Computed values

- ML h-BN in contact with Ni(111): r²SCAN+rVV10 with HSE06 band edges Φ<sub>Bn</sub> 1.863 eV, Φ<sub>Bp</sub> 3.757 eV
- Sn in place of Ga at the interface of Au(001) on GaAs(001), 1.56×10¹⁴ per cm²: HSE06 hybrid DFT (remark: a lone dopant may differ; an idealized interface; the same calculation in r2SCAN failed its lab check on Si and Ge) barrier height for electrons (Φ<sub>B</sub>,n) 0.68 eV, φ<sub>B</sub>,p 0.67 eV